Task: estimate the DFT (PBEsol) result for the Sb_S defect (site 2 of 2) in Zn3STe2 [#156] (25% Sb).
Answer: lattice parameter a 4.135 Å, cell length c 20.66 Å, mean distance between the dopant and its 4 nearest neighbours 2.616 Å and change in average atomic volume 2.587 %

Task: estimate the DFT-LDA result for Nb2CrCN2 [#44].
Answer: net spin moment 0.34 μB/atom

Q: What does r2SCAN meta-GGA give for the Cu_Mn defect in cubic perovskite MnKF3 [#221] (1 in 8)?
A: The total spin moment per cell is 4 μ_B and the maximum atom-resolved spin moment is 4.567 μ_B.

Task: estimate the RPBE result for a ZnHgSSe(11-20) slab [#156] (6.1 Å film) (remark: doubtful: it includes the strain energy of another functional's geometry).
Answer: E_surf 0.14 J/m2

Q: What does rev-vdW-DF2 give for a neutral Te vacancy (site 3 of 5) in Sc2MnGeTe5 [P3m1] (36-atom cell, from the pure elements)?
A: The defect formation enthalpy ΔHf is 3.21 eV.

Q: What does r2SCAN meta-GGA give for ordered Cs0.5Rb0.5O [#59]?
A: The E_f is -1.17 eV atom⁻¹.

Q: What does DFT (PBE) give for the Va_Pt^0 defect (next to 4 Pd and 8 Pt) in PdPt6Li [#123] (32-atom cell)?
A: The density of states within about 0.4 eV of the Fermi energy is 1.107 states/eV per atom.

Q: What does DFT (PBEsol) give for a thortveitite-type In2Ge2O7(1 1 0) slab [#12] (10.5 Å film)?
A: The electron affinity χ is 5.81 eV.